Simulation summary

An O atom (bonded to 2 In, 1 Ga and 1 Zn; 3.62 Å from the defect) at an O vacancy (charge +2; the missing O was bonded to 3 In and 1 Ga; nearest metals In at 2.0 Å, In at 2.2 Å, Ga at 2.4 Å, In at 2.8 Å and Zn at 3.6 Å) in low-density non-crystalline InGaZnO4 (mass density 4.75 g/cm³) was studied in r2SCAN meta-GGA (remark: not checked against measurements; a learned potential made the glass; includes a lasting rearrangement of the glass; without the cell's charged background, about 0.2 eV higher per unit of positive charge; with the core hole its sign may differ), where its initial-state O 1s core-level binding energy shift relative to the O average in the defect-free film equals 0.80 eV and its initial-state O 1s core-level shift (CLS) from the same atom's binding energy in the pristine structure equals 0.27 eV.
An O atom (neighbours Ga at 1.87 Å (which has 4 O), Zn at 1.91 Å (3 O), In at 2.18 Å (5 O), In at 2.48 Å (6 O); 2.47 Å from the defect) at an O vacancy (charge +2; the missing O was bonded to 2 In, 1 Ga and 1 Zn; nearest metals In at 2.3 Å, In at 2.3 Å, Ga at 2.3 Å, Zn at 2.4 Å and Ga at 3.6 Å) in amorphous In-Ga-Zn oxide (In:Ga:Zn = 3:2:1) was studied in r2SCAN meta-GGA (remark: not checked against measurements; a learned potential made the glass; includes a lasting rearrangement of the glass; without the cell's charged background, about 0.2 eV higher per unit of positive charge; with the core hole its sign may differ), where its initial-state O 1s core-level binding energy shift relative to the O average in the defect-free film equals 1.41 eV and its initial-state O 1s core-level shift (CLS) from the same atom's binding energy in the pristine structure equals 1.02 eV.
An O atom (bonded to 3 Ga and 1 Zn; 3.63 Å from the defect) at an O vacancy (charge 0; the missing O was bonded to 3 Ga; nearest metals Ga at 1.5 Å, Ga at 1.6 Å, Ga at 2.2 Å, Ga at 3.1 Å and Zn at 3.5 Å) in amorphous gallium-zinc oxide (5:1 Ga:Zn) was studied in r2SCAN meta-GGA (remark: not checked against measurements; a learned potential made the glass; with the core hole its sign may differ), where its initial-state O 1s core-level binding energy shift relative to the O average in the defect-free film equals 0.49 eV and its initial-state O 1s core-level shift (CLS) from the same atom's binding energy in the pristine structure equals 0.06 eV.
An O atom (bonded to 2 In, 1 Ga and 1 Zn; 2.49 Å from the defect) at interstitial H (charge -1; as H on metal; nearest metals Ga at 1.9 Å, Ga at 2.0 Å, In at 2.0 Å, Zn at 2.6 Å and In at 3.3 Å) in amorphous InGaZnO_x (In/Ga/Zn molar ratio 2/3/1) was studied in r2SCAN meta-GGA (remark: not checked against measurements; a learned potential made the glass; usually not the lowest form at this charge; without the cell's charged background, about 0.2 eV higher per unit of positive charge; with the core hole its sign may differ), where its initial-state O 1s core-level binding energy shift relative to the O average in the defect-free film equals 0.14 eV and its initial-state O 1s core-level shift (CLS) from the same atom's binding energy in the pristine structure equals -0.12 eV.